{"compound": "Ta5Nb3Se4", "space_group": "I4mm", "method": "BEEF-vdW", "density of states within about 0.4 eV of the Fermi level [states/eV per atom]": 0.607, "energy of mixing from Ta2Se and Nb2Se in the P4/nmm structure [meV/atom]": -28.81}
{"compound": "Al3 As1 Te2", "space_group": "#12", "method": "hybrid DFT (HSE06)", "density of states within about 0.4 eV of the Fermi level [states/eV per atom]": 0.234}
{"compound": "Au3Sn6BiSb2", "space_group": "C2/m", "system": "-1.5% uniaxial strain along [001]", "method": "r2SCAN+SOC", "density of states within about 0.4 eV of the Fermi level [states/eV per atom]": 0.429}
{"compound": "Co1 Mn1 Ni10", "space_group": "#12", "method": "AM05", "density of states within about 0.4 eV of the Fermi level [states/eV per atom]": 1.323, "spin polarisation near the Fermi level [%]": -47.13, "largest spin moment on one atom [μB]": 2.986}